Simulation summary

compound & system & method & remark & result \\
\hline
a-SiO2 surface at a coverage of 4.1 OH/nm² & band of the O-H stretch of hydrogen-bonded OH bonded to Si (one mode per cell) at the reacting site before the step O-H* + O-MoCl4* → (O)2MoCl3* + HCl (earlier: MoCl5 binds at O-H and loses Cl as HCl), 1.5 nm² surface cell & rev-vdW-DF2 & not checked against measurements; one small patch, and a learned potential made the glass & infrared band strength per cell for out-of-plane polarisation 4.7 km/mol \\
C_1 on clean AlN(10-10) & - & rev-vdW-DF2 & not checked against measurements; the program warned about an electronic state & E_ads (vs. isolated atom, negative = bound) -4.513 eV \\